Computed values

Q: What does hybrid DFT (HSE06) give for Na2SrCdSb2 (P-4m2)?
A: The average volume per atom is 33 A^3/atom.